DFT results

DFT (r2SCAN) predicts that AlTi in contact with a-SiO$_{2}$ (remark: a learned potential made the glass) has a unrelaxed work of separation of 1.198 J/m².
DFT (r2SCAN) predicts that LuW on amorphous SiO2 (remark: a learned potential made the glass; the effective work function missed its lab check) has a unrelaxed work of separation of 2.612 J/m².
DFT (r2SCAN) predicts that Hf$_{3}$Co in contact with a-SiO$_{2}$ (remark: a learned potential made the glass) has a unrelaxed work of separation of 2.768 J/m².
DFT (r2SCAN) predicts that CoW in contact with a-SiO$_{2}$ (remark: a learned potential made the glass) has a unrelaxed work of separation of 1.361 J/m².
DFT (r2SCAN) predicts that Zr$_{3}$V in contact with a-SiO$_{2}$ (remark: a learned potential made the glass; the effective work function missed its lab check) has a unrelaxed work of separation of 2.486 J/m².
DFT (r2SCAN) predicts that LaNb in contact with a-SiO$_{2}$ (remark: a learned potential made the glass) has a unrelaxed work of separation of 1.861 J/m².
DFT (r2SCAN) predicts that ScW in contact with a-SiO$_{2}$ (remark: a learned potential made the glass; the effective work function missed its lab check) has a unrelaxed work of separation of 2.816 J/m².
DFT (r2SCAN) predicts that Ti$_{3}$In in contact with a-SiO$_{2}$ (remark: a learned potential made the glass) has a unrelaxed work of separation of 1.205 J/m².